DFT results

crystal & symmetry & system & functional & remark & result \\
\hline
AlP (aluminum phosphide) & F-43m & fluorine interstitial at the P-core 30-degree Shockley partial, Burgers vector 1/6⟨112⟩, line along ⟨110⟩, glide plane (111), core structure: glide set, with its core atoms paired along the line, one defect per 15.5 Å of line & r²SCAN & this method missed its lab check in Si; the clean dislocation would itself be charged; includes the potential of a charged line, which depends on the cell & binding energy to the dislocation in charge state -1 (positive = attractive) 1.38 eV \\
Ge (germanium) & Fd-3m & 30° Shockley partial dislocation with an Pd interstitial, Burgers vector 1/6⟨112⟩, line along ⟨110⟩, glide plane (111), core structure: glide set, with its core atoms paired along the line, one defect per 16.1 Å of line & r²SCAN & this method missed its lab check in Si & Eb to the dislocation (Eb > 0 attractive), EF − E_VBM = 0.09 eV 0.77 eV; Eb to the dislocation (Eb > 0 attractive), EF − E_VBM = 0.23 eV 0.77 eV \\
SiC & P63mc & C on Si's site at the C core of the Frank partial of vacancy type, 4H polytype, Burgers vector 1/4[0001], line along ⟨11-20⟩, fault plane (0001), lowest core structure found, one defect per 12.3 Å of line & HSE06 on r2SCAN geometries & the same calculation in r2SCAN missed its lab check in Si & Eb to the dislocation (Eb > 0 attractive), EF − E_VBM = 0.74 eV 2.91 eV; Eb to the dislocation (Eb > 0 attractive), EF − E_VBM = 2.27 eV 2.03 eV \\
Si (silicon) & Fd-3m & V on an interstitial site at the 90° Lomer dislocation, Burgers vector 1/2⟨110⟩, line along ⟨110⟩, glide plane (001), core structure: 5/7 ring, one defect per 15.4 Å of line & HSE06 on r2SCAN geometries & the same calculation in r2SCAN missed its lab check; may be much too strong, as the cell's other dislocations add to the shear; the clean core has a lower form, which was corrected for; the crystal between the cell's cores is strongly sheared & binding energy to the dislocation (positive = attractive) for a mid-gap Fermi level, charge state 0 at the core and +1 in the bulk 0.32 eV; binding energy to the dislocation in charge state +2 (positive = attractive) 0.34 eV; binding energy to the dislocation in charge state +1 (positive = attractive) 0.17 eV; binding energy to the dislocation in charge state 0 (positive = attractive) 0.75 eV \\
GaAs (gallium arsenide) & F-43m & zinc on the gallium sublattice at the Ga-core Lomer dislocation, Burgers vector 1/2⟨110⟩, line along ⟨110⟩, glide plane (001), core structure: 5/7 ring, one defect per 16.0 Å of line & HSE06 on r2SCAN geometries & the same calculation in r2SCAN missed its lab check in Si; may be much too strong, as the cell's other dislocations add to the shear; includes the potential of a charged line, which depends on the cell; the crystal between the cell's cores is strongly sheared & binding energy to the dislocation in charge state -1 (positive = attractive) 0.08 eV \\
AlSb & F-43m & interstitial Cu at the Al core of the 30° Shockley partial, Burgers vector 1/6⟨112⟩, line along ⟨110⟩, glide plane (111), core structure: glide set, with its core atoms paired along the line, one defect per 17.5 Å of line & r²SCAN & this method missed its lab check in Si; includes the potential of a charged line, which depends on the cell & Eb to the dislocation (Eb > 0 attractive), EF − E_VBM = 0.14 eV 0.48 eV; Eb to the dislocation (Eb > 0 attractive), EF − E_VBM = 1 eV 0.48 eV \\
ZnO (zinc oxide) & P63mc & substitutional Sn on the Zn site at a pure-edge threading dislocation (b = a), Burgers vector 1/3⟨11-20⟩, line along [0001], glide plane (1-100), core structure: 8 ring, one defect per 10.4 Å of line & HSE06 on r2SCAN geometries & the same calculation in r2SCAN missed its lab check in Si & binding energy to the dislocation in charge state +2 (positive = attractive) 1.14 eV \\
Cu & Fm-3m & Ni on Cu's site at the 1/2⟨110⟩ 60° dislocation, Burgers vector 1/2⟨110⟩, line along ⟨110⟩, glide plane (111), one defect per 7.6 Å of line & r2SCAN on PBEsol geometries & this method missed its lab check & defect–dislocation binding energy, positive for attraction 0.04 eV \\
InP (indium phosphide) & F-43m & N_P substitutional defect at a 90° Shockley partial with In core, Burgers vector 1/6⟨112⟩, line along ⟨110⟩, glide plane (111), core structure: glide set, with the double-period reconstruction, one defect per 16.7 Å of line & r²SCAN & this method missed its lab check in Si & binding energy to the dislocation in charge state 0 (positive = attractive) 0.43 eV \\
Ta & Im-3m & Al on Ta's site at the 1/2⟨111⟩ screw dislocation, Burgers vector 1/2⟨111⟩, line along ⟨111⟩, one defect per 8.5 Å of line & RPBE on PBEsol geometries & the same calculation in r2SCAN missed its lab check & defect–dislocation binding energy, positive for attraction 0.27 eV \\
Au & Fm-3m & Zn on Au's site at the 1/2⟨110⟩ 60° dislocation, Burgers vector 1/2⟨110⟩, line along ⟨110⟩, glide plane (111), one defect per 8.7 Å of line & RPBE on PBEsol geometries & the same calculation in r2SCAN missed its lab check in other metals & defect–dislocation binding energy, positive for attraction 0.06 eV \\
C & Fd-3m & Sn on C's site at the Lomer edge dislocation, Burgers vector 1/2⟨110⟩, line along ⟨110⟩, glide plane (001), core structure: 5/7 ring, one defect per 10.1 Å of line & HSE06 on r2SCAN geometries & the same calculation in r2SCAN missed its lab check in Si; the crystal between the cell's cores is strongly sheared & binding energy to the dislocation in charge state 0 (positive = attractive) 8.79 eV \\
BAs (boron arsenide) & F-43m & lithium interstitial at the As-core 30-degree Shockley partial, Burgers vector 1/6⟨112⟩, line along ⟨110⟩, glide plane (111), core structure: glide set, with its core atoms paired along the line, one defect per 13.5 Å of line & HSE06 on r2SCAN geometries & the same calculation in r2SCAN missed its lab check in Si; the core shifts or is rebuilt, so it depends on the defects' spacing; includes the potential of a charged line, which depends on the cell & Eb to the dislocation (Eb > 0 attractive), EF − E_VBM = 0.12 eV 0.15 eV; Eb to the dislocation (Eb > 0 attractive), EF − E_VBM = 1.16 eV 1.41 eV \\
BN (boron nitride) & F-43m & Ga_B at the perfect screw dislocation, Burgers vector 1/2⟨110⟩, line along ⟨110⟩, lowest-energy core found, one defect per 10.2 Å of dislocation line & r²SCAN & this method missed its lab check in Si & Eb to the dislocation (Eb > 0 attractive), EF − E_VBM = 1.66 eV 1.06 eV; Eb to the dislocation (Eb > 0 attractive), EF − E_VBM = 3.68 eV 1.06 eV \\
Pt & Fm-3m & interstitial C at the 1/2⟨110⟩ 60° dislocation, Burgers vector 1/2⟨110⟩, line along ⟨110⟩, glide plane (111), one defect per 8.3 Å of line & RPBE on PBEsol geometries & the same calculation in r2SCAN missed its lab check in other metals & defect–dislocation binding energy, positive for attraction 0.95 eV \\
ZnS (zinc sulfide) & F-43m & O_S substitutional defect at a 30° Shockley partial with Zn core, Burgers vector 1/6⟨112⟩, line along ⟨110⟩, glide plane (111), core structure: glide set, unreconstructed, one defect per 15.2 Å of line & HSE06 on r2SCAN geometries & the same calculation in r2SCAN missed its lab check in Si & binding energy to the dislocation in charge state 0 (positive = attractive) 0.31 eV \\
GaSb (gallium antimonide) & F-43m & substitutional Fe on the Ga site at the Ga-core 30° Shockley partial, Burgers vector 1/6⟨112⟩, line along ⟨110⟩, glide plane (111), core structure: glide set, with its core atoms paired along the line, one defect per 17.3 Å of line & r²SCAN & this method missed its lab check in Si; includes the potential of a charged line, which depends on the cell & Eb to the dislocation (Eb > 0 attractive), EF − E_VBM = 0.09 eV 0.15 eV; Eb to the dislocation (Eb > 0 attractive), EF − E_VBM = 0.36 eV 0.14 eV \\
AlN (aluminum nitride) & P63mc & Sn replacing Al at a mixed edge–screw threading dislocation with an a+c Burgers vector, slip vector 1/3⟨11-23⟩, slip plane (1-100), line sense [0001], minimum-energy core found, single defect in a cell 10.0 Å long along the line & HSE06 on r2SCAN geometries & the same calculation in r2SCAN missed its lab check in Si; may not be converged with the cell's size & binding energy to the dislocation (positive = attractive) for a mid-gap Fermi level, charge state -1 at the core and +1 in the bulk 1.20 eV; binding energy to the dislocation in charge state +1 (positive = attractive) 1.02 eV; binding energy to the dislocation in charge state -1 (positive = attractive) 4.61 eV \\
GaP (gallium phosphide) & F-43m & lithium interstitial at the P-core 90-degree Shockley partial, Burgers vector 1/6⟨112⟩, line along ⟨110⟩, glide plane (111), core structure: glide set, with the double-period reconstruction, one defect per 15.4 Å of line & dielectric-dependent r2SCAN hybrid on r2SCAN geometries & the same calculation in r2SCAN missed its lab check in Si; includes the potential of a charged line, which depends on the cell & binding energy to the dislocation (positive = attractive) for a mid-gap Fermi level, charge state -1 at the core and +1 in the bulk 0.41 eV \\